Task: estimate the HSE06 result for H interstitial near the Si₃N₄–Si(001) interface (on the a-Si₃N₄ side, 0.4 Å from interface 1, bonds: 1 N at charge +1, 1 Si at charge -1) (remark: one site in one model; shallow levels aren't counted; its depth differs with its charge).
Answer: stable defect charge at EF − EV = 0, with EV that of Si 1 e and stable charge state at the Si CBM -1 e